Computed values

Q: What does r²SCAN give for high cristobalite (silicon(IV) oxide) (ε_[111] = +4.5%, uniaxial)?
A: The total energy per atom referenced to zero strain is 22.80 meV atom⁻¹ and the stress along the uniaxial loading direction (positive for tension) is 9.902 GPa.

Q: What does r²SCAN give for In3AuAl3Ge2 in No. 189 ((10-10) plane strained biaxially by -2.4%) (remark: doubtful)?
A: The total energy per atom referenced to zero strain is 5.722 meV atom⁻¹.

Q: What does GGA-PBEsol give for InGaAl2P2SbAs in No. 8 ((010) in-plane biaxial strain of -3%, no out-of-plane cell relaxation)?
A: The total energy per atom referenced to zero strain is 23.27 meV atom⁻¹ and the mean in-plane stress (negative in compression) is -5.427 GPa.

Task: estimate the MACE-MPA-0 (machine-learned potential) result for AgCd2GaS4 in No. 31 ((001) in-plane biaxial strain of -4.5%, no out-of-plane cell relaxation).
Answer: total energy per atom referenced to zero strain 40.05 meV atom⁻¹ and mean in-plane stress (negative in compression) -6.407 GPa

Task: estimate the rigid-ion Morse (force field) result for delafossite copper aluminum dioxide in No. 166 (ε_[0001] = -2%, uniaxial).
Answer: total energy per atom referenced to zero strain 9.915 meV atom⁻¹ and stress along the uniaxial loading direction (positive for tension) -16.60 GPa

Task: estimate the PET-OMat-S (machine-learned potential) result for In7GaP2As6 in No. 25 ((001) in-plane biaxial strain of +2%, no out-of-plane cell relaxation).
Answer: total energy per atom referenced to zero strain 7.671 meV atom⁻¹ and mean in-plane stress (negative in compression) 2.089 GPa

Q: What does PET-OMAD-S (machine-learned potential) give for β-MgMoO4 in C2/m (-2.25% biaxial strain in the (001) plane)?
A: The total energy per atom referenced to zero strain is 7.261 meV atom⁻¹ and the mean in-plane stress (negative in compression) is -3.796 GPa.

Q: What does PET-MAD-S 1.6 (machine-learned potential) give for AgPtCu2 in No. 13 ((001) in-plane biaxial strain of +2%, no out-of-plane cell relaxation)?
A: The total energy per atom referenced to zero strain is 11.16 meV atom⁻¹ and the mean in-plane stress (negative in compression) is 5.921 GPa.

Q: What does PET-OMat-S+D3(BJ) (machine-learned potential) give for BaScAuTe3 in Cmcm (-1.6% biaxial strain in the (001) plane)?
A: The total energy per atom referenced to zero strain is 4.736 meV atom⁻¹ and the mean in-plane stress (negative in compression) is -1.676 GPa.

Q: What does r²SCAN give for Ruddlesden-Popper Ba2ZrO4 in No. 139 (+1.5% shear, axes [001] and [100])?
A: The total energy per atom referenced to zero strain is 0.547 meV atom⁻¹ and the shear stress component is 0.681 GPa.

Q: What does r²SCAN give for AlBN2 in P3m1 (+1.5% biaxial strain in the (0001) plane)?
A: The total energy per atom referenced to zero strain is 6.324 meV atom⁻¹ and the mean in-plane stress (negative in compression) is 8.186 GPa.

Task: estimate the r²SCAN result for Cs2NaYbCl6 in No. 225 ((001) plane strained biaxially by -2.4%) (remark: 4f levels left out).
Answer: total energy per atom referenced to zero strain 6.862 meV atom⁻¹ and mean in-plane stress (negative in compression) -1.484 GPa

Task: estimate the SevenNet-l3i5 (machine-learned potential) result for ordered EuS0.5Te0.5 in No. 123 (+3% axial strain along [100] at fixed cross-section).
Answer: total energy per atom referenced to zero strain 5.396 meV atom⁻¹ and stress along the uniaxial loading direction (positive for tension) 1.820 GPa

Q: What does PBEsol+D3 give for sodium indate (NaInO2) in No. 166 (ε_[1-100] = -2.4%, uniaxial)?
A: The total energy per atom referenced to zero strain is 4.423 meV atom⁻¹ and the stress along the uniaxial loading direction (positive for tension) is -4.737 GPa.

Task: estimate the r²SCAN result for Pb2Sn3HgTe6 in No. 12 (-2.4% axial strain along [010] at fixed cross-section) (remark: doubtful).
Answer: total energy per atom referenced to zero strain 4.988 meV atom⁻¹

Task: estimate the PET-MAD-S 1.6 (machine-learned potential) result for In3Ga4BSb8 in No. 156 (ε_[11-20] = -1.2%, uniaxial).
Answer: total energy per atom referenced to zero strain 0.932 meV atom⁻¹ and stress along the uniaxial loading direction (positive for tension) -0.827 GPa